Computed values

formula, system, method, remark, decadic logarithm of the uptake rate ratio r(W(110))/r(InGaZnO₄) at 150 °C, decadic logarithm of the uptake rate ratio r(W(110))/r(InGaZnO₄) at 250 °C, decadic logarithm of the uptake rate ratio r(W(110))/r(InGaZnO₄) at 350 °C
"pair of bare W(110) and, as its reference, amorphous InGaZnO₄ with 6.9 OH/nm²", "initial uptake of tetrakis(dimethylamido)hafnium with no inhibitor, partial pressure of the precursor: 10 Pa", transition-state theory on r2SCAN+rVV10 (no better than guessing on published processes), "this method missed its lab check on sticking probabilities; first steps on ideal surfaces, not a film's selectivity; one patch of a glass that a learned potential made; the slab has a lower form; this approach missed its lab check on selectivity; uptake on InGaZnO4 may be too high; uptake on W(110) may be too high", 0.0, 0.0, 0.0